First-principles data

We ran PBEsol on HSE06 geometries on the (N_O + F_O) complex in monoclinic ZrO₂ (charge +1, spin 1/2, on the O site with 3 Zr at a mean 2.09 Å and the O site with 3 Zr at a mean 2.09 Å, about C1 symmetry, nucleus: Zr with 5 O at 2.04 to 2.23 Å, 1 F at 2.20 Å and 1 N at 2.20 Å, 2.2 Å from the atom with the most spin) (remark: this charge is never the stable one; the isotropic part lacks core polarization) and found that its axial hyperfine parameter b of ⁹¹Zr (defined by A∥ = a + 2b) is 0.40 MHz.

We ran harmonic transition-state theory on rev-vdW-DF2 on the reaction Hf(cyclo[CCHCHCHCH])Cp(NH)Cl* → Hf(cyclo[CCHCHCHCH])CpCl* + NH* on Hf/N-terminated HfN(100) (remark: this method missed its lab check on barriers) and found that its log10 of the rate constant of the forward reaction in s⁻¹ at 200 °C is -3.8, its log10 of the rate constant of the forward reaction in s⁻¹ at 300 °C is -0.9, its log10 of the rate constant of the forward reaction in s⁻¹ at 400 °C is 1.2 and its 300 °C reverse rate constant per site at unit coverages, log10(k/s⁻¹) is 8.3.

We ran B3LYP-D4/C-PCM on water-induced In–O bond scission in aqueous InCl₂(H₂O)-OIn(OH)₂(H₂O) (a molecular model of In₂O₃) (hydrolysis in pure water, 3 additional explicit water molecules) (remark: this method missed its lab check; the metal has fewer neighbors than in many solids, so may react far more easily than its film; the metal may hold too few waters; ωB97M-V's barriers on metals are below measured ones; forms with a further bridge, which can be much lower, were left out) and found that its Gibbs free energy increase at 25 °C between the two points that define the ωB97M-V barrier is 43.5 kJ/mol.

We ran optB88-vdW on rev-vdW-DF2 geometries on an ordered monolayer of the phosphonic acid C6H2F5O3P (R-PO(OH)2 → RPO3H* + ½ H2, R = pentafluorophenyl) on bare Au(111) (remark: this kind of calculation missed its lab check; without the herringbone reconstruction) and found that its surface coverage that minimizes the energy per molecule (out of 2.75, 3.43 and 3.92) is 3.92 molecules/nm².

We ran rev-vdW-DF2 + harmonic transition-state theory on inward diffusive transport of H at the mixed Si–Ti termination of Ti₅Si₃(0001) (deeper penetration, 0–2.15 Å → 2.15–4.3 Å, of the weakest-bound H from a 10.4 nm⁻² layer (5 per cell), most stable site to most stable site, other adatoms kept on the surface, no tunneling correction) (remark: not checked against measurements) and found that its log₁₀(k/s⁻¹) at 200 °C is 9.0, its log₁₀(k/s⁻¹) at 300 °C is 9.7 and its log₁₀(k/s⁻¹) at 400 °C is 10.2.

We ran binary-encounter-Bethe (BEB) theory on G0W0 levels//ωB97X-D3(BJ) on gaseous WOBr (name: bromooxotungsten) (remark: not checked against measurements) and found that its total EI cross section (70 eV) is 11.0 Å², its total EI cross section (100 eV) is 10.6 Å², its total EI cross section (200 eV) is 8.31 Å², its total EI cross section (500 eV) is 4.87 Å² and its total EI cross section (1000 eV) is 2.95 Å².

We ran DFT (PBEsol) on the band of the bend of OH bonded to Si (the higher in wavenumber of 2 such; one mode per cell) at the reacting site after the step O-H* + SiMe3(OEt) → O-SiMe2(OEt)* + CH4 on OH-terminated amorphous SiO₂ (4.1 OH nm⁻²) (cell area 1.5 nm²) (remark: such values missed their lab check in r2SCAN+rVV10; one small patch, and a learned potential made the glass; the product may have lower forms) and found that its harmonic frequency is 1256 cm^-1.

We ran binary-encounter-Bethe (BEB) theory on G0W0 levels//ωB97X-D3(BJ) on gaseous HfHCl3 (name: trichlorohydridohafnium) (remark: not checked against measurements) and found that its total EI cross section (12 eV) is 0.0306 Å², its total EI cross section (15 eV) is 1.84 Å², its total EI cross section (20 eV) is 5.65 Å², its total EI cross section (30 eV) is 10.4 Å², its total EI cross section (50 eV) is 13.8 Å² and its total EI cross section (70 eV) is 14.4 Å².